Computed values

ωB97X-D3(BJ) predicts that gaseous Ti(CH3CH(CH3)O)Br3 has a molecular dipole moment of 4.29 D.

ωB97M-V without VV10//ωB97X-D3(BJ) predicts that gaseous NbF5(OH2) (name: aquapentafluoroniobium) has a molecular dipole moment of 4.00 D.

scalar-relativistic r²SCAN predicts that an isolated Mo⁰–Ru⁰ atom pair (lowest electronic state found, positive if the Ru end is positive) has a μ(R = 0.3 Å) of 0.76 D, a μ(R = 0.35 Å) of 0.51 D, a μ(R = 0.4 Å) of 0.18 D, a μ(R = 0.45 Å) of -0.92 D, a μ(R = 0.5 Å) of -1.17 D and a μ(R = 0.6 Å) of 0.04 D.

scalar-relativistic r²SCAN predicts that an isolated pair of neutral As and Tc atoms (lowest electronic state found, positive if the Tc end is positive) has a μ(R = 1.3 Å) of -1.29 D, a μ(R = 1.4 Å) of -0.43 D, a μ(R = 1.5 Å) of 0.25 D, a μ(R = 1.6 Å) of 0.79 D, a μ(R = 1.8 Å) of 1.38 D and a μ(R = 2 Å) of 2.42 D.

ωB97M-V without VV10//ωB97X-D3(BJ) gives gaseous GaCl(OMe) (name: chloro(methoxo)gallium) a molecular dipole moment of 3.00 D.

scalar-relativistic r²SCAN predicts that an isolated Ne⁰–Cs⁰ atom pair (lowest electronic state found, positive if the Cs end is positive) has a μ(R = 0.2 Å) of 3.34 D, a μ(R = 0.25 Å) of 1.92 D, a μ(R = 0.3 Å) of 2.16 D, a μ(R = 0.4 Å) of -1.40 D, a μ(R = 0.45 Å) of -0.94 D and a μ(R = 0.5 Å) of -0.08 D.

PBE0-D3(BJ) gives gaseous ReO3Br a dipole moment μ of 2.16 D, an energy of the highest occupied molecular orbital of -9.78 eV, a calculated HOMO–LUMO gap of 6.45 eV, a ZPE of 28.7 kJ mol⁻¹, a S⦵(298 K) of 333 J/(mol K) and a harmonic wavenumber of the most intense infrared absorption of 1029 cm⁻¹.

scalar-relativistic r²SCAN predicts that an isolated V⁰–Kr⁰ atom pair (lowest electronic state found, positive if the Kr end is positive) has a μ(R = 0.25 Å) of 0.46 D, a μ(R = 0.3 Å) of 0.74 D, a μ(R = 0.35 Å) of 1.49 D, a μ(R = 0.4 Å) of 1.40 D, a μ(R = 0.45 Å) of 2.27 D and a μ(R = 0.5 Å) of 2.52 D.

PBE0-D3(BJ) gives gaseous NbCl5(OMe2) a dipole moment μ of 4.32 D, an energy of the highest occupied molecular orbital of -8.43 eV, a calculated HOMO–LUMO gap of 4.58 eV, a ZPE of 234.7 kJ mol⁻¹, a S⦵(298 K) of 502 J/(mol K) and a harmonic wavenumber of the most intense infrared absorption of 389 cm⁻¹.

ωB97X-D3(BJ) predicts that gaseous Ir(cyclo[C(CH2)CHCHCHCH])(chd) (chd: 1,3-cyclohexadiene) has a molecular dipole moment of 0.52 D.

ωB97X-D3(BJ) gives gaseous Nb(N(CH3)2)Cl4 a molecular dipole moment of 5.14 D.

ωB97M-V without VV10//ωB97X-D3(BJ) gives gaseous Rh(CO)(PH3) (name: carbonyl(phosphine)rhodium) a molecular dipole moment of 3.30 D.

ωB97X-D3(BJ) gives gaseous Ga(CH3)2I a molecular dipole moment of 2.83 D.

PBE0-D3(BJ) gives gaseous [CH3][N]1[SiH]2[N]([CH3])[C]12[CH3] a permanent dipole moment of 4.51 D, a HOMO level of -5.23 eV, a calculated HOMO-LUMO gap of 4.81 eV, a zero-point energy of 365.8 kJ mol⁻¹ and a standard absolute entropy, 298 K of 404 J/(mol K).

ωB97X-D3(BJ) predicts that gaseous MoH(OSi(NH2)3)Cp2 has a molecular dipole moment of 2.77 D.

ωB97M-V without VV10//ωB97X-D3(BJ) predicts that gaseous CoCl2(NH2) (name: amidodichlorocobalt) has a molecular dipole moment of 3.91 D.

PBE0-D3(BJ) predicts that gaseous InCl2(OCH2CF3) has a dipole moment μ of 1.69 D, an energy of the highest occupied molecular orbital of -8.76 eV, a calculated HOMO–LUMO gap of 6.23 eV, a ZPE of 129.5 kJ mol⁻¹, a S⦵(298 K) of 447 J/(mol K) and a harmonic wavenumber of the most intense infrared absorption of 1161 cm⁻¹.

PBE0-D3(BJ) predicts that gaseous [InMe3]2 has a dipole moment μ of 0.01 D, an energy of the highest occupied molecular orbital of -7.14 eV, a calculated HOMO–LUMO gap of 6.60 eV, a ZPE of 558.4 kJ mol⁻¹, a S⦵(298 K) of 581 J/(mol K) and a harmonic wavenumber of the most intense infrared absorption of 572 cm⁻¹.

ωB97M-V without VV10//ωB97X-D3(BJ) gives gaseous ZrMeF (name: fluoro(methyl)zirconium) (remark: a ground state's spin is unsure) a molecular dipole moment of 2.13 D.

PBE0-D3(BJ) gives gaseous CF2O a permanent dipole moment of 1.10 D, a HOMO level of -10.40 eV, a calculated HOMO-LUMO gap of 9.94 eV, a zero-point energy of 37.5 kJ mol⁻¹ and a standard absolute entropy, 298 K of 259 J/(mol K).

PBE0-D3(BJ) gives gaseous Si(NH2)4 a dipole moment μ of 0.00 D, an energy of the highest occupied molecular orbital of -6.82 eV, a calculated HOMO–LUMO gap of 6.48 eV, a ZPE of 280.7 kJ mol⁻¹, a S⦵(298 K) of 337 J/(mol K) and a harmonic wavenumber of the most intense infrared absorption of 434 cm⁻¹.

PBE0-D3(BJ) predicts that gaseous WO2F2 has a dipole moment μ of 1.71 D, an energy of the highest occupied molecular orbital of -9.81 eV, a calculated HOMO–LUMO gap of 7.22 eV, a ZPE of 29.1 kJ mol⁻¹, a S⦵(298 K) of 321 J/(mol K) and a harmonic wavenumber of the most intense infrared absorption of 718 cm⁻¹.

PBE0-D3(BJ) gives gaseous MnCp(CO)2(NMe3) a dipole moment μ of 4.62 D, an energy of the highest occupied molecular orbital of -5.52 eV, a calculated HOMO–LUMO gap of 5.13 eV, a ZPE of 596.8 kJ mol⁻¹, a S⦵(298 K) of 488 J/(mol K) and a harmonic wavenumber of the most intense infrared absorption of 1986 cm⁻¹.

PBE0-D3(BJ) predicts that gaseous Ta(SiH3)F4 has a dipole moment μ of 0.35 D, an energy of the highest occupied molecular orbital of -8.39 eV, a calculated HOMO–LUMO gap of 5.92 eV, a ZPE of 86.8 kJ mol⁻¹, a S⦵(298 K) of 396 J/(mol K) and a harmonic wavenumber of the most intense infrared absorption of 660 cm⁻¹.